Simulation summary

Calculations on Y replacing U in U$_{2}$Co$_{2}$In (P4/mbm, No. 127) (1 in 12) with DFT-PBEsol yield a density of states within about 0.4 eV of the Fermi energy of 1.683 states/eV per atom.
With GAM, we obtain for Zr replacing Ta (site 3 of 4) in TaW (P$\bar{1}$, No. 2) (1 in 16) a substitution energy of 0.94 eV.
Calculations on a (11-20) film of BaNiF6 (about 11 Å thick, with Br for the outermost F) with optB88-vdW yield a total magnetic moment per atom of 0.22 μB per atom.
Calculations on Cl replacing Se (site 1 of 2) in MgAg$_{2}$SiSSe$_{3}$ (Cm, No. 8) (1 in 12) with r2SCAN+D3(BJ)-ATM (remark: doubtful: it includes the strain energy of another functional's geometry) yield a substitution energy of 0.24 eV.
With DFT-HSE06, we obtain for CrPd$_{6}$Zn (Pmmm, No. 47) a density of states within about 0.4 eV of the Fermi energy of 0.542 states/eV per atom, a degree of spin polarisation around E$_{F}$ of -29.07 % and a highest spin magnetic moment among all atomic sites of 3.667 μB.
Calculations on La$_{3}$Zn$_{2}$ (I4/mmm, No. 139) with vdW-DF3-opt2 yield a density of states within about 0.2 eV of the Fermi energy of 1.057 states/eV per atom.
With r2SCAN+rVV10, we obtain for a (001) slab of BiAsS$_{3}$ (Pnma, No. 62) (13.0 Å film) an E$_{surf}$ of 0.30 J/m2.
With DFT-PBEsol, we obtain for LaScTiIr2 (I-4m2) a density of states within about 0.2 eV of the Fermi energy of 0.929 states/eV per atom, an isotropic shear modulus μ (Hill approximation) of 16.75 GPa, a Young's modulus (Voigt–Reuss–Hill average) of 48.17 GPa, a single-crystal elastic constant C11 of 148.7 GPa, a single-crystal elastic constant C12 of 124.8 GPa and a single-crystal elastic constant C13 of 108.9 GPa.
Calculations on ZnAlGaSeTe$_{3}$ (P1, No. 1) with vdW-DF2 yield a m$_{h}$* (harmonic average over directions) of 0.279 mₑ.
Calculations on a neutral Te-on-Pb antisite in PbCdSn2Te4 (P2/m) (32-atom cell) with optB86b-vdW yield a theoretical energy gap between occupied and unoccupied states of 0.000 eV.
Calculations on a (010) slab of Ga$_{2}$Ge$_{2}$O$_{7}$ (C2/m, No. 12) (12.8 Å film) with HSE12 yield a theoretical band gap E$_{g}$ of 5.05 eV.
With DFT-PBEsol, we obtain for Hf3Zr2Se6Te4 (P3m1) a density of states within about 0.4 eV of the Fermi energy of 0.233 states/eV per atom.
With DFT-r2SCAN, we obtain for a (100) slab of BaMnRuP$_{2}$ (I$\bar{4}$m2, No. 119) (3.9 Å film) a total magnetic moment per atom of 0.74 μB per atom.
With DFT-r2SCAN, we obtain for P replacing Te (next to 2 Cd and 2 Zn) in CdZn$_{2}$SeTe$_{2}$ (Cm, No. 8) (1 in 12) a substitution energy of 1.34 eV.
With HISS, we obtain for a (001)-cut slab of Co$_{5}$Ni$_{2}$ (about 11 Å thick ({210} on the underlying cubic axes), with Fe for the outermost Co) (remark: doubtful: the run may have ended in a false, metastable or unconverged electronic or spin state) a work function φ of 3.71 eV.
With mBEEF, we obtain for a (110) slab of TiW$_{4}$ (I4/m, No. 87) (10.0 Å film) a density of states within about 0.2 eV of the Fermi energy of 0.904 states/eV per atom.
With DFT-r2SCAN, we obtain for the (10-10) surface of ZrNi3Ge2 (P63/mmc) (10.3 Å film) a density of states within about 0.2 eV of the Fermi energy of 0.701 states/eV per atom.
With optB88-vdW, we obtain for a (100) slab of Ir$_{2}$Pt (I4/mmm, No. 139) (5.5 Å film) a work function φ of 5.50 eV.
Calculations on CuV$_{2}$F$_{12}$ (P$\bar{1}$, No. 2) with r2SCAN+D3(BJ) yield a total magnetic moment per atom of 0.07 μB per atom.
Calculations on a (110) slab of ScPdCuSn (F$\bar{4}$3m, No. 216) (6.8 Å film) with DFT-r2SCAN yield a density of states within about 0.2 eV of the Fermi energy of 0.641 states/eV per atom.
Calculations on a (101) slab of La$_{2}$SbO$_{2}$ (I4/mmm, No. 139) (11.5 Å film) with vdW-DF-cx (remark: doubtful: it includes the strain energy of another functional's geometry) yield an E$_{surf}$ of 0.97 J/m2.
With DFT-r2SCAN, we obtain for the (100) surface of LiSr2RuO6 (I4/m) (5.4 Å film) an ionisation energy of 5.70 eV.
Calculations on the (10-10) surface of β-Ge3N4 (P63/m) (13.9 Å film) with TM yield an ionisation energy of 6.93 eV.
With DFT-PBEsol, we obtain for a (110) slab of ZrWO$_{4}$ (I4$_{1}$/amd, No. 141) (3.5 Å film) an E$_{surf}$ of 0.83 J/m2.
Calculations on Nb3Ni (Pm-3n) with r2SCAN-L yield a density of states within about 0.4 eV of the Fermi energy of 1.151 states/eV per atom.
With DFT-r2SCAN, we obtain for a neutral Si-on-In antisite in Nb4InSiC2 (P-6m2) (32-atom cell) a density of states within about 0.4 eV of the Fermi energy of 0.431 states/eV per atom.
With DFT-HSE06, we obtain for Si$_{8}$Ge$_{3}$Sn$_{5}$ (P1, No. 1) a theoretical largest energy gap near the Fermi level of 0.630 eV and a theoretical energy gap between occupied and unoccupied states of 0.630 eV.
Calculations on a (101) slab of Zr$_{5}$RuCo$_{4}$ (P4/mmm, No. 123) (9.3 Å film) with DFT-PBEsol yield a work function φ of 3.84 eV.
Calculations on Cd substituting for Zn in YIrZn (P31m) (1 in 9) with r2SCAN+SOC (remark: doubtful: it includes the strain energy of another functional's geometry) yield a substitution energy of 0.42 eV.
With DFT-r2SCAN, we obtain for Cu replacing Al (13-fold site) in Fe$_{3}$Al$_{2}$Si$_{3}$ (P$\bar{1}$, No. 2) (1 in 8) (remark: doubtful: the moment doesn't fit the electron count, so bands are partly filled on this k-mesh) a theoretical energy gap between occupied and unoccupied states of 0.000 eV.
Calculations on In replacing Zr in ferroelectric orthorhombic zirconia (1 in 8) with DFT-r2SCAN yield a total magnetization of the cell of 1 μB.
Calculations on the (311) surface of L12 NbRu3 (Pm-3m) (3.5 Å film) with DFT-r2SCAN yield a work function φ of 4.15 eV.